Simulation summary

- ordered In₀.₅Ga₀.₅S₀.₅Se₀.₅ in P-3m1, #164, +2.4% biaxial strain in the (0001) plane: PET-MAD-S 1.6+D3(BJ) (machine-learned potential) frequency of the lowest Γ-point optical mode (negative values denote imaginary frequencies) 21.66 cm-1
- Hf2NO in R-3m: r²SCAN theoretical bandgap energy 0.0 eV
- Sn₂CGe in P3m1, #156, -1% uniaxial strain along [0001]: GGA-PBEsol near-Fermi-level density of states (DOS, window half-width ≈ 0.2 eV) 0.216 states/eV per atom, mean Fermi velocity ⟨vF⟩ 3.798 10⁵ m/s
- Pb2NbRuO6 in P4/mmm, -0.75% biaxial strain in the (001) plane: GGA-PBE near-Fermi-level density of states (DOS, window half-width ≈ 0.2 eV) 0.270 states/eV per atom, degree of spin polarisation around EF -48.83 %, largest on-site spin moment 0.835 μB, strain energy per atom 1.933 meV atom⁻¹, mean in-plane stress (negative in compression) -2.821 GPa
- Ag₂AuAl in P3m1, #156, at 2.5 GPa: BLYP theoretical bandgap energy 0.0 eV
- MoAg in Pmma, on the lattice of MoIr: GGA-PBEsol average nearest-neighbor distance 2.615 angstrom, Ag-site bond length averaged over the 12 nearest neighbours 2.744 angstrom
- SnSe in F-43m: LDA formation enthalpy -0.1 eV/atom [expt.: SnSe (Pnma): formation enthalpy -94.1 kJ/mol, or -0.488 eV/atom (298 K)]
- Ca₃Ga₈ in Immm, #71: r²SCAN+rVV10 volume 21 Å³/atom
- In₆GaSbAs₆ in R3m, #160, at 1.5 GPa: r²SCAN relative volume variation -2.455 %
- LaCa in P4/mmm, #123: SevenNet-0 (machine-learned potential) frequency of the lowest Γ-point optical mode (negative values denote imaginary frequencies) 67.39 cm-1
- HfSn₃O₈ in Cmmm, #65: GGA-PBE theoretical lowest direct band-gap energy E_dir 1.182 eV
- ordered Sn₀.₅Ge₀.₅O₂ in Cmmm, #65, +1% biaxial strain in the (001) plane: AM05 theoretical bandgap energy 0.9 eV